Calculated properties

When Ge₄In₃O₁₄Y in R3̄m is calculated with PBEsol, the effective mass of electrons is 0.22 m0.
We ran GFN1-xTB (tight binding) on gamma-N₄Si₃ in Fd3̄m (+1.6% uniaxial deformation along [110], cell otherwise fixed) and found that its effective mass of electrons is 1.02 m0. When N4Si3 (amorphous) is measured, the electron mass is 0.5 m_e (film, approximate value).